Calculations on neutral Cd$_{\mathrm{Te}}$ (site 2 of 3) in magnesium cadmium mercury telluride (Mg$_2$Cd$_3$HgTe$_6$) in P$\bar{4}$m2 (24-atom cell) with hybrid DFT (HSE06) yield a calculated largest E$_g$ near the Fermi energy of 0.926 eV and a calculated ε(lowest unoccupied) − ε(highest occupied) of 0.000 eV.
With hybrid DFT (HSE06), we obtain for the (100) surface of In4GaN5 in Imm2 (3.4 Å film) an electron affinity of 3.72 eV.
Calculations on BaV2MoO8 in C2/m with hybrid DFT (HSE06) (remark: doubtful) yield a maximum atom-resolved spin moment of 1.458 μB.
With BLYP, we obtain for Co$_{\mathrm{Ir}}$ in titanium iridium silicide (Ti$_2$IrSi$_2$) in P4/mbm (1 in 8) (remark: doubtful: it includes the strain energy of another functional's geometry) a substitutional energy of 0.84 eV.
Calculations on the (110) surface of NaTaN2 in I-42d (3.8 Å film) with HISS yield a calculated band-gap energy of 2.34 eV.
With DFT (LDA), we obtain for yttrium gold silicide (Y$_3$Au$_4$Si$_4$) in Immm (remark: doubtful: it includes the strain energy of another functional's geometry) a formation energy from the elements of -0.81 eV/atom.
With r2SCAN+D3(BJ)-ATM, we obtain for the (010) surface of intermetallic CaMg$_5$Ag$_2$ in Immm (13.0 Å film) a WF of 3.37 eV.
Calculations on neutral H$_{\mathrm{i}}$ in yttrium tin arsenide (Y$_{10}$Sn$_3$As$_3$) in P$\bar{6}$2m (32-atom cell) with AM05 yield a mean density of states in a window of roughly ±0.4 eV centred on E$_F$ of 0.718 states/eV per atom.
Calculations on In substituting for Al in MoSi2-type Au2Al in I4/mmm (1 in 9) with DFT (PBEsol) yield a mean density of states in a window of roughly ±0.4 eV centred on E$_F$ of 0.245 states/eV per atom.
Calculations on neutral Cd$_{\mathrm{Zn}}$ in cadmium zinc tin oxide (CdZn$_3$Sn$_2$O$_8$) in R$\bar{3}$m (28-atom cell, from the pure elements) with DFT (PBEsol) yield a formation enthalpy of 0.90 eV.
Calculations on Mo3Ni2N in P4132 with r2SCAN+rVV10 yield a formation energy from the elements of -0.30 eV/atom.
With DFT (r2SCAN), we obtain for the (100) surface of lanthanum zinc arsenide (LaZnAs$_2$) in P4/nmm (4.1 Å film) (remark: doubtful) a mean density of states in a window of roughly ±0.2 eV centred on E$_F$ of 0.567 states/eV per atom.